r2SCAN predicts that tetragonal K$_2$AgMgF$_6$ (space group P4/mmm, #123) has an electron DOS effective mass of 4.0 m₀, an effective density of states for electrons at T = 300 K of 2e+20 per cm³, a hole mass of 2.4 m₀, a hole DOS effective mass of 3.3 m₀, a hole effective density of states (Nv) at 300 K of 1.5e+20 per cm³ and a separation of the two highest valence bands in the VBM spin channel of 1.03 eV.
r2SCAN+U gives MnWO4 (manganese tungstate) (space group P2_1/c) an electron DOS effective mass of 0.95 m₀, an effective density of states for electrons at T = 300 K of 2.3e+19 per cm³, an energy separation to the next conduction band of the same spin of 0.00 eV, a hole mass of 3.6 m₀, a hole DOS effective mass of 6.2 m₀ and a hole effective density of states (Nv) at 300 K of 3.9e+20 per cm³.
r2SCAN+rVV10 predicts that tetragonal FrLiZnSe$_2$ (space group I$\bar{4}$m2, #119) has an electron DOS effective mass of 0.19 m₀, an effective density of states for electrons at T = 300 K of 2.1e+18 per cm³, a ΔE to next CB of 1.36 eV, a hole mass of 1.3 m₀, a hole DOS effective mass of 2.5 m₀ and a hole effective density of states (Nv) at 300 K of 9.7e+19 per cm³.
r2SCAN+rVV10 predicts that tetragonal GdBiO$_2$I$_2$ (space group P4mm, #99) has an electron DOS effective mass of 0.29 m₀, an effective density of states for electrons at T = 300 K of 3.9e+18 per cm³, an energy separation to the next conduction band of the same spin of 1.01 eV, a hole mass of 0.72 m₀, a hole DOS effective mass of 3.4 m₀ and a hole effective density of states (Nv) at 300 K of 1.6e+20 per cm³.
r2SCAN+rVV10 gives hexagonal ordered W$_{0.5}$Mo$_{0.5}$Te$_2$ (space group P$\bar{6}$m2, #187) an electron DOS effective mass of 1.9 m₀, an effective density of states for electrons at T = 300 K of 6.4e+19 per cm³, a ΔE to next CB of 0.15 eV, a hole mass of 1.0 m₀, a hole DOS effective mass of 1.8 m₀ and a hole effective density of states (Nv) at 300 K of 6.3e+19 per cm³.
r2SCAN+rVV10 gives monoclinic C$_{15}$H$_{13}$N$_3$O$_4$ (space group P2$_1$, #4) an electron DOS effective mass of 7.1 m₀, an effective density of states for electrons at T = 300 K of 4.8e+20 per cm³, a ΔE to next CB of 0.00 eV, a hole mass of 13 m₀, a hole DOS effective mass of 8.6 m₀ and a hole effective density of states (Nv) at 300 K of 6.4e+20 per cm³.
r2SCAN+rVV10 gives orthorhombic Ba$_2$CdS$_3$ (space group Pnma, #62) an electron DOS effective mass of 0.57 m₀, an effective density of states for electrons at T = 300 K of 1.1e+19 per cm³, a ΔE to next CB of 0.03 eV, a hole mass of 1.4 m₀, a hole DOS effective mass of 1.7 m₀ and a hole effective density of states (Nv) at 300 K of 5.7e+19 per cm³.
r2SCAN+rVV10 predicts that monoclinic C$_3$H$_8$INO$_2$ (space group P2$_1$/c, #14) has an electron DOS effective mass of 5.7 m₀, an effective density of states for electrons at T = 300 K of 3.4e+20 per cm³, a ΔE to next CB of 0.00 eV, a hole mass of 8.9 m₀, a hole DOS effective mass of 11 m₀ and a hole effective density of states (Nv) at 300 K of 9.6e+20 per cm³.
r2SCAN+rVV10 predicts that C15H17AgN2O2S (space group #2) has an electron DOS effective mass of 6.7 m₀, an effective density of states for electrons at T = 300 K of 4.4e+20 per cm³, a ΔE to next CB of 0.10 eV, a hole mass of 5.4 m₀, a hole DOS effective mass of 5.1 m₀ and a hole effective density of states (Nv) at 300 K of 2.9e+20 per cm³.
r2SCAN+rVV10 gives orthorhombic K$_2$Se$_5$ (dipotassium pentaselenide) (space group P2$_1$2$_1$2$_1$, #19) an electron DOS effective mass of 1.4 m₀, an effective density of states for electrons at T = 300 K of 4.1e+19 per cm³, a ΔE to next CB of 0.26 eV, a hole mass of 3.3 m₀, a hole DOS effective mass of 5.2 m₀ and a hole effective density of states (Nv) at 300 K of 3e+20 per cm³.
r2SCAN+U predicts that triclinic FeCr$_2$V$_3$(PO$_4$)$_6$ (space group P1, #1) has an electron DOS effective mass of 8.7 m₀, an effective density of states for electrons at T = 300 K of 6.4e+20 per cm³, an energy separation to the next conduction band of the same spin of 0.01 eV, a spin splitting between the conduction band edges of 0.00 eV, a hole mass of 20 m₀ and a hole DOS effective mass of 9.3 m₀.
Experiment gives ZnSnAs2 (I-42d) a hole mass of 0.5 m_e (effective mass from transport measurements). r2SCAN+rVV10 predicts that chalcopyrite zinc tin diarsenide (space group I$\bar{4}$2d, #122) has an electron DOS effective mass of 0.030 m₀, an effective density of states for electrons at T = 300 K of 1.3e+17 per cm³, a ΔE to next CB of 0.95 eV, a hole mass of 0.36 m₀, a hole DOS effective mass of 1.2 m₀ and a hole effective density of states (Nv) at 300 K of 3.2e+19 per cm³.
r2SCAN predicts that LiCdRuF6 (space group P-31c) has an electron DOS effective mass of 25 m₀, an effective density of states for electrons at T = 300 K of 3.1e+21 per cm³, an energy separation to the next conduction band of the same spin of 0.00 eV, a spin splitting between the conduction band edges of 1.20 eV, a hole mass of 17 m₀ and a hole DOS effective mass of 14 m₀.
r2SCAN+rVV10 predicts that orthorhombic Cs$_2$ZrSb$_2$ (space group Ibam, #72) has an electron DOS effective mass of 4.2 m₀, an effective density of states for electrons at T = 300 K of 2.2e+20 per cm³, a ΔE to next CB of 0.00 eV, a hole mass of 0.38 m₀, a hole DOS effective mass of 0.69 m₀ and a hole effective density of states (Nv) at 300 K of 1.4e+19 per cm³.
r2SCAN+rVV10 predicts that C4H6EuN3O7 (space group #154) has an electron DOS effective mass of 8.1 m₀, an effective density of states for electrons at T = 300 K of 5.7e+20 per cm³, an energy separation to the next conduction band of the same spin of 0.01 eV, a spin splitting between the conduction band edges of 0.10 eV, a hole mass of 27 m₀ and a hole DOS effective mass of 8.6 m₀.
r2SCAN gives trigonal PbMgZnF$_6$ (space group P$\bar{3}$1c, #163) an electron DOS effective mass of 0.63 m₀, an effective density of states for electrons at T = 300 K of 1.3e+19 per cm³, a ΔE to next CB of 1.07 eV, a hole mass of 1.3 m₀, a hole DOS effective mass of 2.1 m₀ and a hole effective density of states (Nv) at 300 K of 7.5e+19 per cm³.
r2SCAN+rVV10 predicts that Ba3YSb3 (space group C2/c) has an electron DOS effective mass of 0.66 m₀, an effective density of states for electrons at T = 300 K of 1.3e+19 per cm³, a ΔE to next CB of 0.36 eV, a hole mass of 0.23 m₀, a hole DOS effective mass of 0.24 m₀ and a hole effective density of states (Nv) at 300 K of 3e+18 per cm³.
r2SCAN+rVV10 predicts that trigonal Ge$_2$As$_2$Se$_5$ (space group P$\bar{3}$m1, #164) has an electron DOS effective mass of 0.96 m₀, an effective density of states for electrons at T = 300 K of 2.4e+19 per cm³, a ΔE to next CB of 0.17 eV, a hole mass of 0.32 m₀, a hole DOS effective mass of 1.6 m₀ and a hole effective density of states (Nv) at 300 K of 5.3e+19 per cm³.
r2SCAN predicts that BaLa2O4 (space group Fd-3m) has an electron DOS effective mass of 0.53 m₀, an effective density of states for electrons at T = 300 K of 9.8e+18 per cm³, a ΔE to next CB of 0.22 eV, a hole mass of 1.8 m₀, a hole DOS effective mass of 4.0 m₀ and a hole effective density of states (Nv) at 300 K of 2e+20 per cm³.
r2SCAN predicts that monoclinic BaNdInO$_4$ (space group P2$_1$/c, #14) has an electron DOS effective mass of 0.37 m₀, an effective density of states for electrons at T = 300 K of 5.6e+18 per cm³, a ΔE to next CB of 0.90 eV, a hole mass of 1.9 m₀, a hole DOS effective mass of 3.1 m₀ and a hole effective density of states (Nv) at 300 K of 1.3e+20 per cm³.
r2SCAN predicts that Sn3BrF5 (space group P21/c) has an electron DOS effective mass of 2.5 m₀, an effective density of states for electrons at T = 300 K of 1e+20 per cm³, a ΔE to next CB of 0.00 eV, a hole mass of 2.2 m₀, a hole DOS effective mass of 5.5 m₀ and a hole effective density of states (Nv) at 300 K of 3.3e+20 per cm³.
r2SCAN+rVV10 predicts that monoclinic Ba$_3$Al$_2$As$_4$ (space group C2/c, #15) has an electron DOS effective mass of 1.4 m₀, an effective density of states for electrons at T = 300 K of 4.1e+19 per cm³, a ΔE to next CB of 0.01 eV, a hole mass of 0.48 m₀, a hole DOS effective mass of 0.75 m₀ and a hole effective density of states (Nv) at 300 K of 1.6e+19 per cm³.
r2SCAN gives BiTa(P2O7)2 (space group P21/c) an electron DOS effective mass of 2.3 m₀, an effective density of states for electrons at T = 300 K of 8.9e+19 per cm³, a ΔE to next CB of 0.33 eV, a hole mass of 4.6 m₀, a hole DOS effective mass of 6.2 m₀ and a hole effective density of states (Nv) at 300 K of 3.8e+20 per cm³.
r2SCAN predicts that monoclinic Ac$_2$O$_2$(O$_2$) (space group C2/m, #12) has an electron DOS effective mass of 1.5 m₀, an effective density of states for electrons at T = 300 K of 4.8e+19 per cm³, a ΔE to next CB of 1.09 eV, a hole mass of 2.9 m₀, a hole DOS effective mass of 5.2 m₀ and a hole effective density of states (Nv) at 300 K of 3e+20 per cm³.
r2SCAN gives monoclinic CuAuSe$_4$ (space group P2$_1$/m, #11) an electron DOS effective mass of 0.61 m₀, an effective density of states for electrons at T = 300 K of 1.2e+19 per cm³, a ΔE to next CB of 0.84 eV, a hole mass of 0.57 m₀, a hole DOS effective mass of 0.91 m₀ and a hole effective density of states (Nv) at 300 K of 2.2e+19 per cm³.
r2SCAN gives tetragonal Zn$_3$WN$_4$ (space group I$\bar{4}$2m, #121) an electron DOS effective mass of 1.4 m₀, an effective density of states for electrons at T = 300 K of 4.2e+19 per cm³, a ΔE to next CB of 0.01 eV, a hole mass of 1.4 m₀, a hole DOS effective mass of 4.9 m₀ and a hole effective density of states (Nv) at 300 K of 2.7e+20 per cm³.
r2SCAN+rVV10 gives PuHCl5 (space group C2/c) an electron DOS effective mass of 3.5 m₀, an effective density of states for electrons at T = 300 K of 1.6e+20 per cm³, an energy separation to the next conduction band of the same spin of 0.00 eV, a spin splitting between the conduction band edges of 1.28 eV, a hole mass of 7.9 m₀ and a hole DOS effective mass of 4.0 m₀.
r2SCAN+rVV10 predicts that orthorhombic CsSmGeSe$_4$ (space group P2$_1$2$_1$2$_1$, #19) has an electron DOS effective mass of 2.6 m₀, an effective density of states for electrons at T = 300 K of 1.1e+20 per cm³, a ΔE to next CB of 0.00 eV, a hole mass of 0.77 m₀, a hole DOS effective mass of 1.7 m₀ and a hole effective density of states (Nv) at 300 K of 5.4e+19 per cm³.
r2SCAN predicts that monoclinic Li$_4$CuTaO$_6$ (space group C2, #5) has an electron DOS effective mass of 22 m₀, an effective density of states for electrons at T = 300 K of 2.5e+21 per cm³, an energy separation to the next conduction band of the same spin of 0.00 eV, a hole mass of 11 m₀, a hole DOS effective mass of 20 m₀ and a hole effective density of states (Nv) at 300 K of 2.3e+21 per cm³.
r2SCAN predicts that Cu2ZnTiS4 (space group I-42m) has an electron DOS effective mass of 1.3 m₀, an effective density of states for electrons at T = 300 K of 3.9e+19 per cm³, a ΔE to next CB of 0.61 eV, a hole mass of 2.4 m₀, a hole DOS effective mass of 5.3 m₀ and a hole effective density of states (Nv) at 300 K of 3.1e+20 per cm³.
r2SCAN+rVV10 predicts that Fr3BrF2 (space group Immm) has an electron DOS effective mass of 0.36 m₀, an effective density of states for electrons at T = 300 K of 5.4e+18 per cm³, a ΔE to next CB of 1.51 eV, a hole mass of 3.7 m₀, a hole DOS effective mass of 5.2 m₀ and a hole effective density of states (Nv) at 300 K of 2.9e+20 per cm³.
r2SCAN+U predicts that orthorhombic Ac$_3$FeO$_6$ (space group Cmc2$_1$, #36) has an electron DOS effective mass of 1.4 m₀, an effective density of states for electrons at T = 300 K of 4.1e+19 per cm³, an energy separation to the next conduction band of the same spin of 0.10 eV, a spin splitting between the conduction band edges of 0.50 eV, a hole mass of 6.8 m₀ and a hole DOS effective mass of 5.2 m₀.